| compound | symmetry | system | theory | remark | result |
|---|---|---|---|---|---|
| β-Ga2O3 | C2/m | Mg on Ga's site next to Zn on Ga's site, charge -1, spin 1/2, on the Ga site with 4 O at a mean 1.84 Å and the Ga site with 6 O at a mean 2.00 Å, about C1 symmetry, nucleus: Ga with 4 O at 1.83 to 1.86 Å, 3.3 Å from the atom with the most spin | PBEsol on HSE06 geometries | the isotropic part lacks core polarization | ⁶⁹Ga isotropic hyperfine coupling -20.5 MHz; axial hyperfine coupling constant b of ⁶⁹Ga (with A∥ = a + 2b) 0.68 MHz |
| Pt2Al3 | P-3m1 | free-standing 0.49 nm diameter [2-1-10] nanowire, 5 atoms per repeat, as Al3Pt2 | PBEsol on rescaled r2SCAN geometries | this method missed its lab check on elements' work functions; partly reconstructed from the ideal cut | Φ 4.05 eV |
| Cu | Fm-3m, cubic | cleavage along a (111) plane doped with Mn at Cu sites, 18.09 Mn per nm² or 1 per primitive cell of the plane, neutral cell, cut between atomic planes 2.06 Å apart | r2SCAN meta-GGA | not checked against measurements | rigid ΔW_sep per Mn atom (doped minus pure crystal) 0.09 eV; theoretical cohesive strength for rigid-block separation 23.8 GPa; relative change in cohesive strength (peak traction) vs. the pure crystal 7.1 % |
| a Ge dangling bond (backed by two Si and one Ge) with added Cl near the interface of SiO2 on relaxed Si0.5Ge0.5(001) | - | 0.5 Å into the Si0.5Ge0.5 from interface 2 | HISS | one site in one model; the site was built around H, so may be tight; a lower structure may be missing; not checked against measurements | passivation energy ΔE_pass w.r.t. molecular Cl2 at EF − E_VBM = Eg/2 in Si0.5Ge0.5 (< 0 if exothermic) -1.94 eV; passivation ΔE (exothermic negative) for reaction with HCl giving off 1/2 H2, Fermi level at gap center of Si0.5Ge0.5 -0.92 eV |
| amorphous mixed oxide of indium, gallium and zinc in the atomic proportions 1:3:2 | - | O atom (of a hydroxyl; neighbours Ga at 1.95 Å (which has 4 O), Zn at 2.00 Å (5 O), Zn at 2.22 Å (4 O); H at 1.003 Å; 1.0 Å from the defect) at interstitial H (charge +1; as a hydroxyl; nearest metals Ga at 2.3 Å, Zn at 2.4 Å, Zn at 2.5 Å, Zn at 2.7 Å and Ga at 2.9 Å) | LAK ΔSCF on r2SCAN geometries | a learned potential made the glass; includes a lasting rearrangement of the glass; without the cell's charged background, about 0.2 eV higher per unit of positive charge | O 1s core-level binding energy shift relative to the O average in the defect-free film 1.79 eV |
| post-reaction complex for the gas-phase ligand metathesis MoCl4 + GeH4 → MoHCl3 + GeH3Cl | - | triplet | PBE0-D3(BJ)//ωB97X-D3(BJ) | not checked against measurements | relative enthalpy at 298 K (vs. separated reactants) 22.2 kJ/mol |
| hexagonal GaN | - | Os(Ga), charge +3, spin 1, about C3v symmetry, nucleus: Os with 4 N at 1.86 to 1.88 Å, part of the defect and with the most spin | r2SCAN on HSE06 geometries | - | net unpaired spin inside the atomic Voronoi polyhedron 1.033 electrons |
| a free-standing (101) film of 8 cation layers cut from polar orthorhombic (Pca21) Hf0.5Zr0.5O2 | - | polar axis c, Hf and Zr in alternate planes, with 1 × (O replaced by 2 Cl) on each face per 37 Å² cell | r2SCAN+rVV10 | not checked against measurements; it may have no barrier to the lower form; only metastable | vertical distance from cation layer 1 to cation layer 2, counted from the surface with positive bound charge 1.614 angstrom; vertical distance from cation layer 2 to cation layer 3, counted from the surface with positive bound charge 1.886 angstrom; vertical distance from cation layer 3 to cation layer 4, counted from the surface with positive bound charge 1.871 angstrom; vertical distance from cation layer 4 to cation layer 5, counted from the surface with positive bound charge 1.839 angstrom; vertical distance from cation layer 5 to cation layer 6, counted from the surface with positive bound charge 1.805 angstrom; vertical distance from cation layer 6 to cation layer 7, counted from the surface with positive bound charge 1.927 angstrom |
| SiO2 on the polar faces of 4H-SiC | - | O vacancy (charge 0; 2.5 Å into the amorphous SiO2 from the interface at the C face (000-1) of 4H-SiC; nearest its centre are Si at 1.3 Å, Si at 1.4 Å and O at 2.3 Å) in a stack | PBEsol on HSE06 geometries | atoms' shifts narrowly missed their lab check; one small model of the interface | defect-induced initial-state ΔEB(Si 2p) for one atom at a distance of 3.3 Å from the defect center -0.08 eV; defect-induced initial-state ΔEB(Si 2p) for one atom at a distance of 3.6 Å from the defect center 0.09 eV; defect-induced Si 2p XPS binding energy shift in the initial-state approximation for the one atom of the lower-valued of 2 types located 3.8 Å from the center of the defect -0.05 eV; defect-induced Si 2p BE shift without final-state effects (one atom 3.8 Å from the defect center, higher signed value of the 2 site types there) 0.10 eV |
| gaseous SnH2(NH2)2 | - | name: diamidodihydridotin | G0W0@ωB97X-D3(BJ)//ωB97X-D3(BJ) | not checked against measurements | ionization energy of occupied level 2, counted from the highest, degenerate levels grouped 10.5 eV; ionization energy of occupied level 3, counted from the highest, degenerate levels grouped 12.0 eV; ionization energy of occupied level 4, counted from the highest, degenerate levels grouped 12.1 eV; ionization energy of occupied level 5, counted from the highest, degenerate levels grouped 13.4 eV; ionization energy of occupied level 6, counted from the highest, degenerate levels grouped 16.2 eV; ionization energy of occupied level 7, counted from the highest, degenerate levels grouped 17.1 eV |
| bromine-assisted abstraction HCOOH* + Br* → HCOO* + HBr* on Mo(321) precovered with 6.3 Br per nm² | - | 1.11 nm² cell | r2SCAN+rVV10//rev-vdW-DF2 | the same calculation in rev-vdW-DF2 missed its lab check on clean surfaces' barriers; the layer rearranges into a higher form than its reference, and a lower one may exist; it binds differently on the clean surface | ΔETS relative to the clean surface (gas-phase reference for both) 1.49 eV |
| hydroxylated α-Al2O3(0001) slab carrying 15.3 bridging OH groups per square nanometre | - | reaction OH* + N2H4 → NHNH2* + H2O (surface group's replacement), 1.37 nm² cell | transition-state theory on r2SCAN+rVV10 | not checked against measurements; a higher saddle may lie on the way; the product isn't quite the equation's; the products lie above the transition state | log10 of the first-order rate constant in s⁻¹ for barrier crossing from the adsorbed state at 100 °C -26.0; log10 of the first-order rate constant in s⁻¹ for barrier crossing from the adsorbed state at 200 °C -17.6; log10 of the first-order rate constant in s⁻¹ for barrier crossing from the adsorbed state at 300 °C -12.2; log10 of the first-order rate constant in s⁻¹ for barrier crossing from the adsorbed state at 400 °C -8.3 |
| α-cristobalite SiO2(101) slab bearing 4.9 single silanols (≡Si-OH) per square nanometer of surface | - | band of the O-H stretch of weakly hydrogen-bonded OH bonded to Si (the 3rd highest in wavenumber of 3 such; one mode per cell) at the reacting site after the step O-H* + HfCp2Cl2 → O-Hf(C5H5)2Cl* + HCl, 1.6 nm² cell | r2SCAN+rVV10 | not checked against measurements; the product may have lower forms | per-cell infrared absorption intensity for light polarized normal to the surface 100 km/mol |
| ScAl | Pm-3m | Li migration by the vacancy mechanism, on Al's site, paired with a vacancy of Al | r2SCAN meta-GGA | - | QTAIM (Bader) net atomic charge of Li at the saddle point 0.82 e; magnetic moment of Li at the transition state 0 μ_B; relaxation volume at the saddle point 10.9 Å^3; d_min(Li-Sc) at the TS 2.86 angstrom; d_min(Li-Al) at the TS 3.16 angstrom |
| Si-C bond scission in Si(OSiH3)2(OH)-CH3 (low-k SiCOH cluster model) by aqueous F⁻ in the presence of NH4⁺ | - | 3 further explicit waters, etchant at 1 mol/L, its parts already together, direct path with no adduct | ωB97M-V/SMD//B3LYP-D4 | this method missed its lab check | electronic energy of the pre-reaction complex with respect to the separated reactants -48.2 kJ/mol; apparent electronic barrier ΔE‡ from the separated reactants, Si-F forms, Si-C breaks and H transfer 125.1 kJ/mol; ΔEel(separated reactants → product complex) -123.4 kJ/mol |
| non-crystalline In-Zn oxide of metal composition In:Zn = 1:5 | - | Zn atom (bonded to 4 O; 2.71 Å from the defect) at an O vacancy with one H 2.6 Å away (charge +1; as H on metal; the missing O was bonded to 1 In and 3 Zn; the metals nearest to the vacant site are Zn at 2.4 Å, Zn at 2.6 Å, Zn at 2.7 Å, In at 2.9 Å and Zn at 3.1 Å) | HSE06 on r2SCAN geometries | such values missed their lab check; a learned potential made the glass; includes a lasting rearrangement of the glass | ⁶⁷Zn NMR quadrupolar coupling parameter C_Q -35.6 MHz |